Computed values

Within vdW-DF2, trigonal In4P2AsSb in #156 (-3% biaxial strain in (0001), no Poisson relaxation) is found to have a softest optical mode frequency at q = 0 (negative if unstable) of 22.25 cm⁻¹. Within DFT-PBEsol, In2PAs in Pmn21 is found to have a softest optical mode frequency at q = 0 (negative if unstable) of 48.29 cm⁻¹, an average κ_L at 300 K of 29.58 W/m·K and an isotopically pure lattice thermal conductivity κ_pure at 300 K, averaged over x, y and z of 29.66 W/m·K. orthorhombic Pd2B in #58 (under uniaxial strain of +2% in the [001] direction) was studied in hybrid DFT (HSE06), where its softest optical mode frequency at q = 0 (negative if unstable) equals 86.78 cm⁻¹. hexagonal AlAuNb in #187 was studied in rev-vdW-DF2, where its softest optical mode frequency at q = 0 (negative if unstable) equals 95.48 cm⁻¹. tetragonal ZnIr2Zr in #123 (ε_biax = -1.5% in the (110) plane) was studied in HSE12s, where its softest optical mode frequency at q = 0 (negative if unstable) equals 133.3 cm⁻¹. Rb2AlH5 in P4/mmm was studied in DFT (r2SCAN), where its softest optical mode frequency at q = 0 (negative if unstable) equals 71.68 cm⁻¹, its direction-averaged optical dielectric constant equals 2.815, its n_∞ (orientational average) equals 1.678 and its birefringence (n_e − n_o) equals 0.102. rhombohedral Ga4C3 in #166 (ε_biax = +1.6% in the (0001) plane) was studied in DFT (r2SCAN), where its softest optical mode frequency at q = 0 (negative if unstable) equals 95.45 cm⁻¹. monoclinic AuSrO2 in #12 was studied in PET-OMAD-S (machine-learned potential), where its softest optical mode frequency at q = 0 (negative if unstable) equals 52.74 cm⁻¹, its average κ_L at 300 K equals 4.372 W/m·K and its isotopically pure lattice thermal conductivity κ_pure at 300 K, averaged over x, y and z equals 4.388 W/m·K.